Simulation summary

formula	space group	case	method	remark	result
Co2GaGe	P4/mmm	-	r²SCAN	-	unscreened plasma energy of free electrons 5.59 eV; least unscreened plasma energy over polarisations 5.34 eV; lowest plasmon 20.16 eV; sunlight absorbed by an opaque piece 45 %; daylight through a 10 nm film 27 %; width of hyperbolic range 0.00 eV
tetragonal CuScTeO6	P42nm	-	r²SCAN	-	formation energy -1.69 eV per atom
monoclinic Y3Pt4Ga2	C2/m	-	r²SCAN	metallic, and in good metals electrons carry most of the heat	bulk over shear modulus 4.75; longitudinal sound speed 3.74 km/s; transverse sound speed 1.52 km/s; mean sound speed 1.72 km/s; Debye temperature 189 K; minimum lattice thermal conductivity 0.51 W/(m K)
C32H32N2	P-1	-	r2SCAN+rVV10	-	gap slope with pressure -69.0 meV/GPa; calculated gap slope with log volume 0.92 eV; calculated least direct gap slope with log volume 0.83 eV; hydrostatic bulk modulus 13.4 GPa
monoclinic CsAuSeS2	C2/c	-	r2SCAN+rVV10	-	electron mass (at 7° from the normal to the ab plane) 0.44 m_e; electron mass (along b) 0.67 m_e; electron mass (at 7° from a) 0.81 m_e
rhombohedral La2NiRuO6	R-3	-	r2SCAN+U shifted to the HSE06 gap	-	refractive index at long wavelengths 2.42; electronic permittivity 5.86; refractive index at 589 nm 3.88; birefringence at long wavelengths 0.004; birefringence at 589 nm 0.559; onset of direct absorption at 1 per μm 2.07 eV
rhombohedral Ag6Au	R-3m	-	r²SCAN	-	interband ε2 (3 eV) 2.2; interband ε2 (5 eV) 3.7
W3CoB4	Pmm2	-	r²SCAN	-	nearest neighbours (B–B) 1.82 Å; nearest neighbours (Co–B) 2.11 Å; nearest neighbours (W–B) 2.22 Å
cubic FrCaH3	Pm-3m	-	r²SCAN	-	distance to the next valence band 0.00 eV
hexagonal BaPdSb	P63/mmc	-	r2SCAN+rVV10	-	mean Bader basin volume (Ba) 28.0 Å³; mean Bader basin volume (Pd) 26.9 Å³; mean Bader basin volume (Sb) 34.2 Å³
rhombohedral KCr3(SO4)2(OH)6	R-3m	-	r2SCAN+U shifted to the HSE06 gap	-	onset of direct absorption at 1 per μm 5.20 eV; calculated onset above band gap 0.74 eV; onset of direct absorption at 10 per μm 6.23 eV; direct absorption at 589 nm 0.00 per μm; efficiency of an ideal solar cell 0.5 μm thick by direct absorption 0.0 %
Bi5CoFe4O15	P1	-	r2SCAN+U	-	bulk over shear modulus 2.54; longitudinal sound speed 3.92 km/s; transverse sound speed 1.99 km/s; mean sound speed 2.23 km/s; Debye temperature 279 K; minimum lattice thermal conductivity 0.77 W/(m K)
orthorhombic Sr3MgAl	Cmcm	-	r²SCAN	-	mean Bader basin volume (Sr) 27.9 Å³; mean Bader basin volume (Mg) 47.8 Å³; mean Bader basin volume (Al) 57.2 Å³
monoclinic Mn2SnS6	C2/m	tin-119 Mössbauer spectra	r2SCAN+rVV10	-	isomer shift against CaSnO3 or SnO2 (Sn) 1.13 mm/s; quadrupole splitting (Sn) -0.29 mm/s; field gradient Vzz (Sn) 3.43 ×10²¹ V/m²; field gradient's asymmetry (Sn) 0.25
tetragonal Sm2InGe2	P4/mbm	-	r²SCAN	-	mean Bader charge (Sm) 1.41 e; mean Bader charge (In) -0.36 e; mean Bader charge (Ge) -1.23 e
monoclinic Ba2Hf3Se8	C2/m	-	r2SCAN+rVV10	-	mean electron effective mass 0.82 electron masses